Computed values

r2SCAN run on BaBe₂N₂ (I4/mcm) finished: electron DOS mass = 0.78 m0, m*_e along the lightest axis = 0.37 m0, largest principal value of the conduction-band effective mass tensor = 0.56 m0, vertical energy gap from the conduction band edge to the next band up = 1.77 eV, DOS effective mass m_d* for holes = 8.45 m0, hole effective mass in the lightest direction = 1.51 m0
r2SCAN run on Be₂Ga₂O₅ (C222₁) finished: electron DOS mass = 0.38 m0, m*_e along the lightest axis = 0.36 m0, largest principal value of the conduction-band effective mass tensor = 0.41 m0, vertical energy gap from the conduction band edge to the next band up = 3.04 eV, DOS effective mass m_d* for holes = 8.04 m0, hole effective mass in the lightest direction = 1.86 m0